Computed values

We ran r²SCAN on a vanadium-for-Hf substitution in monoclinic HfO2 (P2_1/c) (overall spin moment 2 μB when the defect charge is -1, 3 μB when it is -2) (remark: such values missed their lab check) and found that its reorganization energy in charge state -1, from the optimized geometry of charge state -2 is 0.99 eV, its dimensionless Huang–Rhys coupling constant S for the defect relaxing in charge state -1 from its charge -2 geometry is 22, its accepting-mode phonon energy ħΩ for charge state -1, along the -1/-2 configuration coordinate is 37 meV and its accepting-mode phonon energy ħΩ for charge state -2, along the -1/-2 configuration coordinate is 34 meV.